compound  space group  method  lowest optical phonon at the zone centre (negative if imaginary) [cm⁻¹]
AlTa5  Cmmm  HSE  68.61